DFT results

Within r²SCAN+rVV10, Y2TaNbO8 (P1) is found to have an electron effective mass of 1.47 mₑ.
Al3InS6 (R3, no. 146) was studied in PBEsol (remark: doubtful), where its electron effective mass equals 0.55 mₑ.
Pb2Cd3HgSe2Te4 (Cm, no. 8) was studied in PBEsol, where its electron effective mass equals 0.23 mₑ.
A sheet of 1T-HfS2 (3 layers thick) was studied in r²SCAN, where its electron effective mass equals 0.47 mₑ.
A sheet of 3R-MoSe2 (R3m, no. 160) (4 layers thick) was studied in LDA (remark: doubtful), where its electron effective mass equals 0.69 mₑ.
Within PBE+D3(BJ), SnSSe (C2/m, no. 12) (remark: doubtful) is found to have an electron effective mass of 0.32 mₑ.
Within r²SCAN, HgSbAsO6 (P312, no. 149) is found to have an electron effective mass of 0.21 mₑ.
Within LAK, In2GaSb3 (Imm2, no. 44) (remark: doubtful: the gap is so narrow that the bands may be inverted) is found to have an electron effective mass of 0.02 mₑ.
Within r²SCAN, Zr4NiPd3Sn4 (P-43m, no. 215) is found to have an electron effective mass of 0.53 mₑ.
InGaSSe (R3m, no. 160) was studied in PBE+D3(BJ), where its electron effective mass equals 0.12 mₑ.
BaSrTiSnO6 (Pmmm) was studied in PBEsol (remark: doubtful), where its electron effective mass equals 1.70 mₑ.
Within rev-vdW-DF2, ScAgP2S6 (P-31c, no. 163) is found to have an electron effective mass of 2.63 mₑ.